Formula; Symmetry; Case; Theory; CBM effective mass [m₀]
NbTeI3; P2/c; 2D slab, 1 monolayer; r2SCAN+D3(BJ); 1.04